Simulation summary

| Formula | Space group | Theory | ΔEf [eV/atom] |
|---|---|---|---|
| RbCr2F6 | C2/m | r²SCAN+U | -2.97 |
| In4P2S3 | Imm2 | DFT-r2SCAN | -0.56 |
| As3PTeS4 | P2_1/m | r²SCAN+D4 | -0.12 |
| Y2NbBe4S | P-6m2 | DFT-r2SCAN | -0.69 |